| crystal | space group | system | method | remark | result |
|---|---|---|---|---|---|
| AgInMnTe3 | No. 1 | (100) in-plane biaxial strain of -3% | DFT-PBEsol | - | calculated bandgap energy 0.41 eV |
| AsIn5N2P2 | No. 160 | (0001) in-plane biaxial strain of +0.8% | PET-MAD-S 1.6 (machine-learned potential) | - | lowest Γ-point phonon frequency excluding acoustic modes (imaginary reported as negative) 34.54 cm⁻¹ |
| BaPb3S2Se4Sr2 | No. 5 | - | DFT-PBEsol | - | conduction-band effective mass 0.23 m_0 |
| AgZn2Zr | No. 123 | - | DFT-PBEsol | without LO-TO splitting | maximum zone-center phonon frequency (no LO-TO splitting) 207 cm⁻¹ |
| HfIn2N2 | No. 6 | - | PET-OMat-S (machine-learned potential) | doubtful: it includes the strain energy of another functional's geometry | ΔE_mix vs. R-3m In3N2 and R-3m Hf3N2 -88.34 meV/atom |
| MgScAlO4 | Imma | - | LAK | doubtful: it includes the strain energy of another functional's geometry | ΔE_mix vs. Fd-3m MgAl2O4 and Fd-3m MgSc2O4 61.10 meV/atom |
| 2H-tungsten diselenide | - | [0001] axis strained by -3%, remaining dimensions unchanged | DFT (LDA) | - | energy difference ΔE with respect to the unstrained lattice 3.916 meV/atom; σ (uniaxial, tension positive) -2.260 GPa |
| AlB2-type yttrium disilicide | - | +1.6% axial strain in the [0001] direction | DFT-PBEsol | without LO-TO splitting | maximum zone-center phonon frequency (no LO-TO splitting) 423 cm⁻¹ |